{"formula": "orthorhombic SbNbCl₄I₄", "sg": "Pmmm, no. 47", "xc": "PBE+D3(BJ)", "ΔHf [eV atom⁻¹]": -0.87}
{"formula": "cubic Li₃SrAlTe₄", "sg": "P4̄3m, no. 215", "xc": "DFT (r2SCAN)", "harmonic average of the effective mass of holes over crystal directions [m_0]": 0.840}
{"formula": "zinc-blende CdTe", "sg": "F-43m", "case": "+2.4% uniaxial strain along [110], other dimensions held", "xc": "bond-order (force field)", "strain energy [meV per atom]": 3.606, "axial stress under uniaxial loading (tensile positive) [GPa]": 1.397}
{"formula": "monoclinic CuCd₂Al", "sg": "Pm, no. 6", "xc": "DFT (PBEsol)", "volume [Å³/atom]": 17.6}